First-principles data

[HSE] LaInCaTe3 in Cmcm, orthorhombic: crystallographic density Dx = 4.640 g/cc, mean nearest-neighbour (NN) spacing = 3.104 Å, lattice parameter a = 4.655 Å, b = 16.25 Å, length of lattice vector c = 12.80 Å, ⟨d⟩ from the Ca site to its 4 NNs = 3.081 Å
[HSE] Sr2AuAsO6 in C2/m, monoclinic, (010) plane strained biaxially by +1.5%, remaining dimensions unchanged: calculated minimum direct band gap = 3.170 eV, hole effective mass (harmonic mean over directions) = 3.178 m₀, average in-plane stress (tensile positive) = 4.177 GPa
[r2SCAN+D3(BJ)] HfVSn2S8 in P3m1, trigonal, biaxial ε∥ = +1%, (0001) plane: total magnetic moment per atom = 0.08 μB per atom
[OFR2] PbZn4S3Se2 in Imm2, orthorhombic (remark: doubtful: it includes the strain energy of another functional's geometry): formation energy per atom = -0.70 eV per atom
[LDA] C3H6N8 in P-1, at 0.5 GPa (remark: doubtful): electron effective mass = 4.24 m₀
[MACE-MPA-0 (machine-learned potential)] TaPtSi in Pnma, orthorhombic: V/N = 15.1 Å³ per atom
[BEEF-vdW] tetragonal scheelite lutetium orthoniobate: V/N = 12.4 Å³ per atom
[r²SCAN] Ti4CN in Cmmm: calculated bandgap energy = 0.00 eV